gas-phase reaction TeH(NCO) → TeH + NCO
functional: a collision-limit estimate on CCSD(T)//PBE0-D3(BJ)
remark: not checked against measurements; spin-orbit coupling is treated only roughly
log10 of an upper bound on the high-pressure rate constant in s⁻¹ (200 °C): -9.1
log10 of an upper bound on the high-pressure rate constant in s⁻¹ (300 °C): -4.6
log10 of an upper bound on the high-pressure rate constant in s⁻¹ (400 °C): -1.4

gas-phase reaction Mg(vinyl)Cl → MgCl + vinyl
functional: a collision-limit estimate on CCSD(T)//PBE0-D3(BJ)
remark: not checked against measurements
log10 of an upper bound on the high-pressure rate constant in s⁻¹ (200 °C): -15.1
log10 of an upper bound on the high-pressure rate constant in s⁻¹ (300 °C): -9.4
log10 of an upper bound on the high-pressure rate constant in s⁻¹ (400 °C): -5.4

the gas-phase reaction AlCl3(CO) → AlCl3 + CO
functional: a collision-limit estimate on CCSD(T)//PBE0-D3(BJ)
remark: not checked against measurements; at the collision or kT/h limit
log10 of an upper bound on the high-pressure rate constant in s⁻¹ (400 °C): 13.1

gas-phase reaction BF3(PMe3) → BF3 + PMe3
functional: a collision-limit estimate on r²SCAN-D4//PBE0-D3(BJ)
remark: not checked against measurements
log10 of an upper bound on the high-pressure rate constant in s⁻¹ (200 °C): 9.7
log10 of an upper bound on the high-pressure rate constant in s⁻¹ (300 °C): 11.1
log10 of an upper bound on the high-pressure rate constant in s⁻¹ (400 °C): 12.1

gas-phase reaction SiEt → Si + Et
functional: a collision-limit estimate on ωB97M(2)//PBE0-D3(BJ)
remark: not checked against measurements
log10 of an upper bound on the high-pressure rate constant in s⁻¹ (200 °C): -13.3
log10 of an upper bound on the high-pressure rate constant in s⁻¹ (300 °C): -8.0
log10 of an upper bound on the high-pressure rate constant in s⁻¹ (400 °C): -4.4

the gas-phase reaction In(CF3)3 → In(CF3)2 + CF3
functional: a collision-limit estimate on ωB97M(2)//PBE0-D3(BJ)
remark: not checked against measurements
log10 of an upper bound on the high-pressure rate constant in s⁻¹ (200 °C): -8.1
log10 of an upper bound on the high-pressure rate constant in s⁻¹ (300 °C): -3.4
log10 of an upper bound on the high-pressure rate constant in s⁻¹ (400 °C): -0.1

gas-phase reaction GaCl3(py) → GaCl3 + pyridine, py: pyridine
functional: a collision-limit estimate on CCSD(T)//PBE0-D3(BJ)
remark: not checked against measurements
log10 of an upper bound on the high-pressure rate constant in s⁻¹ (200 °C): 1.6
log10 of an upper bound on the high-pressure rate constant in s⁻¹ (300 °C): 4.4
log10 of an upper bound on the high-pressure rate constant in s⁻¹ (400 °C): 6.4

gas-phase reaction HfCl3(OH) → HfCl2(OH) + Cl
functional: a collision-limit estimate on ωB97M-V//PBE0-D3(BJ)
remark: not checked against measurements
log10 of an upper bound on the high-pressure rate constant in s⁻¹ (200 °C): -39.1
log10 of an upper bound on the high-pressure rate constant in s⁻¹ (300 °C): -29.3
log10 of an upper bound on the high-pressure rate constant in s⁻¹ (400 °C): -22.5

gas-phase reaction ZnCl(iPr-amd) → ZnCl + iPr-amd, iPr-amd: N,N'-diisopropylacetamidinato
functional: a collision-limit estimate on CCSD(T)//PBE0-D3(BJ)
remark: not checked against measurements
log10 of an upper bound on the high-pressure rate constant in s⁻¹ (200 °C): -24.9
log10 of an upper bound on the high-pressure rate constant in s⁻¹ (300 °C): -17.2
log10 of an upper bound on the high-pressure rate constant in s⁻¹ (400 °C): -11.8

gas-phase reaction SeH(NMe2) → SeH + NMe2
functional: a collision-limit estimate on ωB97M(2)//PBE0-D3(BJ)
remark: not checked against measurements
log10 of an upper bound on the high-pressure rate constant in s⁻¹ (200 °C): -4.9
log10 of an upper bound on the high-pressure rate constant in s⁻¹ (300 °C): -0.9
log10 of an upper bound on the high-pressure rate constant in s⁻¹ (400 °C): 1.9

the gas-phase reaction CI4 → CI3 + I
functional: a collision-limit estimate on r²SCAN-D4//PBE0-D3(BJ)
remark: not checked against measurements
log10 of an upper bound on the high-pressure rate constant in s⁻¹ (200 °C): 3.5
log10 of an upper bound on the high-pressure rate constant in s⁻¹ (300 °C): 6.0
log10 of an upper bound on the high-pressure rate constant in s⁻¹ (400 °C): 7.7

gas-phase reaction Ga(OiPr) → Ga + OiPr
functional: a collision-limit estimate on r²SCAN-D4//PBE0-D3(BJ)
remark: not checked against measurements
log10 of an upper bound on the high-pressure rate constant in s⁻¹ (200 °C): -27.0
log10 of an upper bound on the high-pressure rate constant in s⁻¹ (300 °C): -19.4
log10 of an upper bound on the high-pressure rate constant in s⁻¹ (400 °C): -14.1